Task: estimate the r²SCAN+rVV10 result for ThUTe (P4mm, no. 99).
Answer: maximum atomic magnetic moment μ_max 1.58 Bohr magnetons, magnetisation μ0M 0.00 T, abs((N_↑ − N_↓)/(N_↑ + N_↓)) at EF 6 % and energy gain of the FM state over the most stable alternative spin configuration -29 meV per magnetic atom

Q: What does r²SCAN+U give for SrLaFeSnO6 (Pc, no. 7)?
A: The maximum atomic magnetic moment μ_max is 4.01 Bohr magnetons, the magnetisation μ0M is 0.00 T and the energy gain of the FM state over the most stable alternative spin configuration is -25 meV per magnetic atom.